Task: estimate the GFN1-xTB (tight binding) result for a neutral Pd interstitial in Pd in Fm-3m (27-atom cell, from the pure elements).
Answer: formation enthalpy 3.5 eV

Q: What does HSE06@PBE give for an ordered Mg0.5Zn0.5O(010) slab in C2/m (film thickness 6.1 Å)?
A: The calculated E_gap is 2.7 eV.
Measurements on Mg0.5Zn0.5O (alloy) find a band gap of 4.5 eV (film, metastable solid solution).

Q: What does r²SCAN give for a neutral Ge-on-Si antisite (site 1 of 2) in GeSi3O8 in Cmmm (24-atom cell, from the pure elements) (remark: doubtful: it includes the strain energy of another functional's geometry)?
A: The formation enthalpy is 3.1 eV.

Task: estimate the PET-MAD-S 1.6 (machine-learned potential) result for a sheet of Al4Ta3NbTe16.
Answer: enthalpy of formation -0.4 eV per atom

Q: What does GGA-PBE give for the (001) surface of chlorargyrite (AgCl) (film thickness 14.0 Å)?
A: The E_vac − E_VBM is 5.5 eV.
When AgCl (Fm-3m) is measured, the ionisation energy is 6 eV (photoemission threshold).

Task: estimate the GGA-PBE result for a Ni3Sn4(001) slab in C2/m (film thickness 15.3 Å).
Answer: vacuum work function 4.3 eV

Task: estimate the GGA-PBEsol result for a neutral N vacancy in HfTaCN in R3m (28-atom cell).
Answer: mean outward NN displacement Δr around the defect 0.043 Å and largest atomic shift in the host crystal 0.053 Å

Task: estimate the HSE06@PBE result for the (010) surface of InGaS3 in Cm (5.7 Å film).
Answer: E_vac − E_VBM 6.8 eV

Q: What does HSE03 give for a NbVO5(010) slab in Cm (film thickness 9.2 Å)?
A: The conduction band minimum below the vacuum level is 4.7 eV.

Task: estimate the GGA-PBE result for neutral V_Zr in Zr2Ga in I4/mcm (24-atom supercell).
Answer: mean outward NN displacement Δr around the defect -0.044 Å and largest atomic shift in the host crystal 0.906 Å

Task: estimate the GGA-PBEsol result for HfSnS4 in Imma.
Answer: hole effective mass (harmonic mean over directions) 0.320 m_e

Q: What does GGA-PBEsol give for In_Ag in Ti2Ag in I4/mmm (site fraction 1/9)?
A: The substitution energy E_sub is -0.3 eV.

Task: estimate the GGA-PBEsol result for W_Zr in ordered Hf0.5Zr0.5N in P4/mmm (-0.8% biaxial strain in the (001) plane, 1/8 doping).
Answer: a-axis lattice constant 3.173 Å, lattice parameter c 4.513 Å, ⟨d_NN⟩ (dopant site, 6-fold coordination) 2.233 Å and ΔV/V (per-atom volumes) -0.599 %

Q: What does r²SCAN give for neutral In_Sb (next to 4 In) in In3Ga2As3Sb2 in Cm (30-atom supercell, elemental reference states)?
A: The formation enthalpy is 1.2 eV.

Q: What does r²SCAN give for the (100) surface of ThGaSi in I-4m2 (8.3 Å film)?
A: The density of states within about 0.2 eV of the Fermi energy is 0.574 states/eV per atom.

Task: estimate the HSE06@PBE result for the (110) surface of zinc-blende GaAs in F-43m (12.2 Å film).
Answer: calculated smallest direct gap 1.447 eV
In experiments on bulk GaAs (F-43m), the band gap is 1.42 eV (300 K, bulk).

Task: estimate the PBE+D4 result for AgHF2 in R-3m.
Answer: calculated E_gap 1.7 eV

Q: What does PET-OMat-S (machine-learned potential) give for a ThSbTe(100) slab in P4/nmm (film thickness 6.6 Å)?
A: The surface energy σ is 0.8 J m-2.

Task: estimate the LDA result for neutral V_N (site 5 of 8) in ordered Ge2.5Sn0.5N4 in Pm (28-atom supercell).
Answer: calculated gap between the highest occupied and lowest unoccupied levels 0.000 eV

Task: estimate the GGA-PBE result for SnGeO4 in Cmmm.
Answer: bulk modulus 188 GPa

Q: What does r2SCAN+rVV10 give for Te substituting for Br (next to 2 Cd) in CdMgBr2I2 in Pmm2 (25% Te)?
A: The total magnetic moment per cell is 1 Bohr magnetons and the highest spin moment of any atom is 0.472 Bohr magnetons.

Task: estimate the GGA-PBEsol result for an Y2Sc3N5(010) slab in Immm (film thickness 7.0 Å).
Answer: conduction band minimum below the vacuum level 3.3 eV

Task: estimate the r²SCAN result for a EuCd2As2(0001) slab in P-3m1 (film thickness 7.1 Å) (remark: doubtful).
Answer: density of states within about 0.2 eV of the Fermi energy 0.112 states/eV per atom and spin polarisation near the Fermi level 83.04 %

Task: estimate the MACE-MPA-0 (machine-learned potential) result for a GaVC2(10-10) slab in P6_3mc (film thickness 11.4 Å).
Answer: surface energy σ 1.5 J m-2